Q: What does r2SCAN give for Ge1 Nd1 Sc1 [I4/mmm]?
A: The V/N is 24.8 Å³/atom.

Q: What does r²SCAN+rVV10 give for K2USb2Se6 [C2/m]?
A: The V/N is 31.4 Å³/atom.

Task: estimate the r2SCAN result for Rh2Zn2Ga [P4/mbm].
Answer: V/N 14.9 Å³/atom

Task: estimate the r2SCAN result for Ag2PtO4 [C2/m].
Answer: V/N 12.9 Å³/atom

Q: What does r²SCAN+rVV10 give for P1 Sb1 Sn1 Zn1 [Cc]?
A: The V/N is 26.3 Å³/atom.

Q: What does r2SCAN give for Ag1 Li1 O4 Pu1 [Imma]?
A: The V/N is 13.6 Å³/atom.

Q: What does r2SCAN give for Co2 Ge2 Zn1 [Pmma]?
A: The V/N is 13.1 Å³/atom.

Q: What does r2SCAN give for Cr1 Fe1 Zr1 [Amm2]?
A: The V/N is 15.5 Å³/atom.

Task: estimate the r2SCAN result for Cu2 Ir2 Zn3 [P-1].
Answer: V/N 13.2 Å³/atom

Task: estimate the r2SCAN result for Cs1 Np1 O6 Os1 [Imma].
Answer: V/N 16.6 Å³/atom

Task: estimate the r2SCAN result for Cu1 Li2 O4 Rh1 [P2/m].
Answer: V/N 9.3 Å³/atom

Task: estimate the r²SCAN+rVV10 result for Ba1 Sb3 Sr3 [P2_13].
Answer: V/N 36.5 Å³/atom